Simulation summary

r2SCAN+rVV10 predicts that the band of the bend of CH bonded to two O (mixed with the O-C stretch of CH bonded to two O; the higher in wavenumber of 2 such; one mode per cell) at the reacting site after the step O-HfCl3* + HCOOH → O-HfCl2(O2CH)* + HCl (earlier: HfCl4 binds at O-H and loses Cl as HCl) on (101) surface of α-cristobalite SiO2 with 4.9 Q³ silanols/nm² (1.6 nm² surface cell) (remark: not checked against measurements; the product may have lower forms) has an out-of-plane IR intensity per cell of 64 km/mol.

DFT-PBEsol predicts that the band of the symmetric N-H stretch of weakly hydrogen-bonded NH2 bonded to Hf and Si (one mode per cell) at the reacting site before the step N-H* + N-HfCl3* → (N)2HfCl2* + HCl (earlier: HfCl4 binds at N-H and loses Cl as HCl) on β-Si3N4(0001) surface terminated with 6.0 NH2 and 6.0 NH per nm² (1.5 nm² surface cell) (remark: not checked against measurements; rough, from few k-points) has an in-plane IR intensity per cell (x + y) of 200 km/mol.

DFT-PBEsol gives the band of the bend of SiH bonded to Ge and two Si (2 modes per cell) at the reacting site after the step B2H6(g) → BH3* + BH3(g) (at two bonded surface atoms (bare Ge and bare Ge)) on otherwise H-covered Si(110) (1.3 nm² cell) (remark: not checked against measurements; the product may have lower forms) an out-of-plane IR intensity per cell of 0.8 km/mol.

rev-vdW-DF2 gives the band of the skeletal bend at N bonded to two C and two Mo (mixed with the rock of CH3 bonded to N; symmetric Mo-N stretch of N bonded to two C and two Mo; one mode per cell) at the reacting site before the step NMe2* + H* → HNMe2 (earlier: HNMe2 dissociates at a bond to H) on Mo(110) with no preadsorbed species (1.1 nm² surface cell) (remark: not checked against measurements) an out-of-plane IR intensity per cell of 0.0 km/mol.

rev-vdW-DF2 predicts that the band of the O-H stretch of OH bonded to two Hf (4 modes per cell) on hydroxylated monoclinic HfO2(001) (bridging OH density 7.6 nm⁻²) (1.1 nm² surface cell) (remark: not checked against measurements) has an out-of-plane IR intensity per cell of 43 km/mol.

DFT-PBEsol predicts that the band of the Al-O stretch of O bonded to Al and Ga (mixed with the Ga-O stretch of O bonded to Al and Ga; one mode per cell) at the reacting site after the step AlMe2* → AlMe* + Me* (earlier: AlMe3 monomer dissociates at its bond to Me) on amorphous InGaZnO4 with no adsorbates (1.2 nm² surface cell) (remark: not checked against measurements; one small patch, and a learned potential made the glass; the product may have lower forms; rough, from few k-points) has an in-plane IR intensity per cell (x + y) of 560 km/mol.

DFT-PBEsol gives the band of the bend of OH bonded to Al (one mode per cell) on hydroxylated α-Al2O3(0001), with 5.1 terminal OH and 5.1 bridging OH per nm² (1.4 nm² cell) (remark: not checked against measurements; rough, from few k-points) an in-plane IR intensity per cell (x + y) of 590 km/mol.